Formula & Symmetry & Case & Method & Result \\
\hline
FeTe & - & 2D sheet & HSE06 & largest local spin magnetic moment μ_spin 2.879 μ_B \\
RuPtAgAl & F-43m, cubic & - & PET-OMat-S (machine-learned potential) & mean atomic volume 15 Å³/atom \\